First-principles data

| crystal | symmetry | case | functional | shortest P-Mo interatomic distance [Å] | displacement of P from the ideal lattice site [Å] |
|---|---|---|---|---|---|
| cubic molybdenum | Im-3m | pair of substitutional Cu and P atoms on the Mo sublattice, 108-site supercell, pair separation 2.64 Å, lattice-site separation 2.73 Å, 3 common host neighbors | r²SCAN | 2.69 | 0.01 |